First-principles data

compound	space group	theory	largest sphere-integrated Mn moment magnitude [μ_B]
Ba7Ca2Mn3V2O20	R-3m, No. 166	HSE06	2.59